{"compound": "V2InC", "space_group": "#194", "method": "phonons alone in r²SCAN, at 300 K", "electron mean free path λ at room temperature (r2SCAN, with any SOC correction) [nm]": 5.4, "ρ_ph(300 K) [μΩ-cm]": 26.49}
{"compound": "Sn4P3", "space_group": "R-3m", "method": "the Boltzmann equation for a metal (on r²SCAN's electron-phonon coupling, with PBEsol's spin-orbit correction)", "electron mean free path λ at room temperature (r2SCAN, with any SOC correction) [nm]": 9.2, "ρ_ph(300 K) [μΩ-cm]": 24.11, "ρ(300 K) for 8 nm × 8 nm wire (r2SCAN, SOC-corrected where applicable) [μΩ-cm]": 37.2, "Drude momentum relaxation time of electrons at room temperature in r2SCAN, with any spin-orbit coupling correction included [fs]": 9.3, "maximum-to-minimum directional resistivity ratio from r2SCAN with any spin-orbit coupling correction": 2.00, "phonon-limited resistivity at room temperature along the most conductive direction (r2SCAN, with any spin-orbit correction) [μΩ-cm]": 20.10}
{"compound": "Sc2PdCu2", "space_group": "#139", "method": "phonons alone in r²SCAN, at 300 K", "electron mean free path λ at room temperature (r2SCAN, with any SOC correction) [nm]": 10.4, "ρ_ph(300 K) [μΩ-cm]": 14.22}
{"compound": "YTaCo4B4", "space_group": "P4/mmm", "method": "the Boltzmann equation for a metal (on r²SCAN's electron-phonon coupling, with PBEsol's spin-orbit correction)", "electron mean free path λ at room temperature (r2SCAN, with any SOC correction) [nm]": 5.4, "phonon contribution to the electrical resistivity at room temperature at the r2SCAN level, with any spin-orbit coupling (SOC) correction included [μΩ-cm]": 26.95, "ρ(300 K) for 8 nm × 8 nm wire (r2SCAN, SOC-corrected where applicable) [μΩ-cm]": 33.1, "Drude momentum relaxation time of electrons at room temperature in r2SCAN, with any spin-orbit coupling correction included [fs]": 12.2, "ratio of the resistivity along the least conductive direction to that along the most conductive": 1.28, "phonon-limited resistivity along the most conductive direction at room temperature [μΩ-cm]": 23.07}
{"compound": "Y3CuAl3Si2", "space_group": "#189", "method": "phonons alone in r²SCAN, at 300 K", "electron mean free path λ at room temperature (r2SCAN, with any SOC correction) [nm]": 6.3, "ρ_ph(300 K) [μΩ-cm]": 36.05}
{"compound": "ditantalum nitride", "space_group": "#162", "method": "the Boltzmann equation for a metal (on r²SCAN's electron-phonon coupling, with PBEsol's spin-orbit correction)", "electron mean free path λ at room temperature (r2SCAN, with any SOC correction) [nm]": 5.4, "ρ_ph(300 K) [μΩ-cm]": 32.83, "ρ(300 K) for 8 nm × 8 nm wire (r2SCAN, SOC-corrected where applicable) [μΩ-cm]": 29.3, "Drude momentum relaxation time of electrons at room temperature in r2SCAN, with any spin-orbit coupling correction included [fs]": 9.9, "maximum-to-minimum directional resistivity ratio from r2SCAN with any spin-orbit coupling correction": 2.26, "phonon-limited resistivity at room temperature along the most conductive direction (r2SCAN, with any spin-orbit correction) [μΩ-cm]": 20.62, "measured": "Ta2N (hexagonal, P63/mmc): resistivity = 263 μΩ cm"}
{"compound": "TmNi6Si4", "space_group": "#187", "method": "phonons alone in r²SCAN, at 300 K", "electron mean free path λ at room temperature (r2SCAN, with any SOC correction) [nm]": 8.2, "ρ_ph(300 K) [μΩ-cm]": 25.04}
{"compound": "La3SbO", "space_group": "#221", "method": "the Boltzmann equation for a metal (on r²SCAN's electron-phonon coupling, with PBEsol's spin-orbit correction)", "electron mean free path λ at room temperature (r2SCAN, with any SOC correction) [nm]": 2.0, "phonon contribution to the electrical resistivity at room temperature at the r2SCAN level, with any spin-orbit coupling (SOC) correction included [μΩ-cm]": 55.36, "ρ(300 K) for 8 nm × 8 nm wire (r2SCAN, SOC-corrected where applicable) [μΩ-cm]": 64.7, "Drude momentum relaxation time of electrons at room temperature in r2SCAN, with any spin-orbit coupling correction included [fs]": 3.2, "maximum-to-minimum directional resistivity ratio from r2SCAN with any spin-orbit coupling correction": 1.00, "phonon-limited resistivity at room temperature along the most conductive direction (r2SCAN, with any spin-orbit correction) [μΩ-cm]": 55.36}
{"compound": "Ti6N5", "space_group": "#12", "method": "phonons alone in r²SCAN, at 300 K", "electron mean free path λ at room temperature (r2SCAN, with any SOC correction) [nm]": 4.4, "ρ_ph(300 K) [μΩ-cm]": 38.01}
{"compound": "LaB2C2", "space_group": "P4/mbm", "method": "phonons alone in r²SCAN, at 300 K", "electron mean free path λ at room temperature (r2SCAN, with any SOC correction) [nm]": 12.8, "phonon contribution to the electrical resistivity at room temperature at the r2SCAN level, with any spin-orbit coupling (SOC) correction included [μΩ-cm]": 14.41}
{"compound": "Sc2BiSe", "space_group": "#166", "method": "the Boltzmann equation for a metal (on r²SCAN's electron-phonon coupling, with PBEsol's spin-orbit correction)", "electron mean free path λ at room temperature (r2SCAN, with any SOC correction) [nm]": 3.8, "ρ_ph(300 K) [μΩ-cm]": 48.54, "ρ(300 K) for 8 nm × 8 nm wire (r2SCAN, SOC-corrected where applicable) [μΩ-cm]": 60.4, "Drude momentum relaxation time of electrons at room temperature in r2SCAN, with any spin-orbit coupling correction included [fs]": 7.9, "maximum-to-minimum directional resistivity ratio from r2SCAN with any spin-orbit coupling correction": 1.66, "phonon-limited resistivity at room temperature along the most conductive direction (r2SCAN, with any spin-orbit correction) [μΩ-cm]": 42.13}
{"compound": "CaY", "space_group": "#166", "method": "phonons alone in r²SCAN, at 300 K", "electron mean free path λ at room temperature (r2SCAN, with any SOC correction) [nm]": 4.4, "phonon contribution to the electrical resistivity at room temperature at the r2SCAN level, with any spin-orbit coupling (SOC) correction included [μΩ-cm]": 96.24}
{"compound": "Sc3Sb2Te", "space_group": "#139", "method": "the Boltzmann equation for a metal (on r²SCAN's electron-phonon coupling, with PBEsol's spin-orbit correction)", "electron mean free path λ at room temperature (r2SCAN, with any SOC correction) [nm]": 10.5, "phonon contribution to the electrical resistivity at room temperature at the r2SCAN level, with any spin-orbit coupling (SOC) correction included [μΩ-cm]": 22.93, "ρ(300 K) for 8 nm × 8 nm wire (r2SCAN, SOC-corrected where applicable) [μΩ-cm]": 38.0, "Drude momentum relaxation time of electrons at room temperature in r2SCAN, with any spin-orbit coupling correction included [fs]": 16.1, "maximum-to-minimum directional resistivity ratio from r2SCAN with any spin-orbit coupling correction": 1.06, "phonon-limited resistivity at room temperature along the most conductive direction (r2SCAN, with any spin-orbit correction) [μΩ-cm]": 22.10}
{"compound": "Ba2PdCu", "space_group": "#194", "method": "phonons alone in r²SCAN, at 300 K", "electron mean free path λ at room temperature (r2SCAN, with any SOC correction) [nm]": 7.1, "ρ_ph(300 K) [μΩ-cm]": 30.41}
{"compound": "ErNi4As2", "space_group": "#136", "method": "phonons alone in r²SCAN, at 300 K", "electron mean free path λ at room temperature (r2SCAN, with any SOC correction) [nm]": 5.0, "phonon contribution to the electrical resistivity at room temperature at the r2SCAN level, with any spin-orbit coupling (SOC) correction included [μΩ-cm]": 38.42}
{"compound": "V8Sn", "space_group": "#139", "method": "the Boltzmann equation for a metal (on r²SCAN's electron-phonon coupling, with PBEsol's spin-orbit correction)", "electron mean free path λ at room temperature (r2SCAN, with any SOC correction) [nm]": 1.7, "ρ_ph(300 K) [μΩ-cm]": 82.13, "ρ(300 K) for 8 nm × 8 nm wire (r2SCAN, SOC-corrected where applicable) [μΩ-cm]": 47.3, "Drude momentum relaxation time of electrons at room temperature in r2SCAN, with any spin-orbit coupling correction included [fs]": 5.2, "maximum-to-minimum directional resistivity ratio from r2SCAN with any spin-orbit coupling correction": 3.70, "phonon-limited resistivity at room temperature along the most conductive direction (r2SCAN, with any spin-orbit correction) [μΩ-cm]": 42.18}
{"compound": "Sc6GeSe5", "space_group": "C2/m", "method": "phonons alone in r²SCAN, at 300 K", "electron mean free path λ at room temperature (r2SCAN, with any SOC correction) [nm]": 5.5, "ρ_ph(300 K) [μΩ-cm]": 29.57}
{"compound": "Nb2InB", "space_group": "#194", "method": "phonons alone in r²SCAN, at 300 K", "electron mean free path λ at room temperature (r2SCAN, with any SOC correction) [nm]": 15.5, "phonon contribution to the electrical resistivity at room temperature at the r2SCAN level, with any spin-orbit coupling (SOC) correction included [μΩ-cm]": 21.34}
{"compound": "Zr5GaSn3", "space_group": "P63/mcm", "method": "the Boltzmann equation for a metal (on r²SCAN's electron-phonon coupling, with PBEsol's spin-orbit correction)", "electron mean free path λ at room temperature (r2SCAN, with any SOC correction) [nm]": 3.6, "phonon contribution to the electrical resistivity at room temperature at the r2SCAN level, with any spin-orbit coupling (SOC) correction included [μΩ-cm]": 68.90, "ρ(300 K) for 8 nm × 8 nm wire (r2SCAN, SOC-corrected where applicable) [μΩ-cm]": 44.0, "τ_Drude(300 K) [fs]": 9.6, "maximum-to-minimum directional resistivity ratio from r2SCAN with any spin-orbit coupling correction": 3.34, "phonon-limited resistivity at room temperature along the most conductive direction (r2SCAN, with any spin-orbit correction) [μΩ-cm]": 36.73}
{"compound": "Sc5AsSe4", "space_group": "Immm", "method": "phonons alone in r²SCAN, at 300 K", "electron mean free path λ at room temperature (r2SCAN, with any SOC correction) [nm]": 3.3, "phonon contribution to the electrical resistivity at room temperature at the r2SCAN level, with any spin-orbit coupling (SOC) correction included [μΩ-cm]": 36.45}
{"compound": "rock-salt holmium monoselenide", "method": "phonons alone in r²SCAN, at 300 K", "electron mean free path λ at room temperature (r2SCAN, with any SOC correction) [nm]": 3.0, "phonon contribution to the electrical resistivity at room temperature at the r2SCAN level, with any spin-orbit coupling (SOC) correction included [μΩ-cm]": 36.14}
{"compound": "1H-CaAlSi", "method": "phonons alone in r²SCAN, at 300 K", "electron mean free path λ at room temperature (r2SCAN, with any SOC correction) [nm]": 4.4, "phonon contribution to the electrical resistivity at room temperature at the r2SCAN level, with any spin-orbit coupling (SOC) correction included [μΩ-cm]": 46.05}
{"compound": "LaCu2Ge2", "space_group": "#139", "method": "phonons alone in r²SCAN, at 300 K", "electron mean free path λ at room temperature (r2SCAN, with any SOC correction) [nm]": 11.3, "phonon contribution to the electrical resistivity at room temperature at the r2SCAN level, with any spin-orbit coupling (SOC) correction included [μΩ-cm]": 14.86}
{"compound": "Mo3B2", "space_group": "#127", "method": "phonons alone in r²SCAN, at 300 K", "electron mean free path λ at room temperature (r2SCAN, with any SOC correction) [nm]": 4.5, "phonon contribution to the electrical resistivity at room temperature at the r2SCAN level, with any spin-orbit coupling (SOC) correction included [μΩ-cm]": 21.53}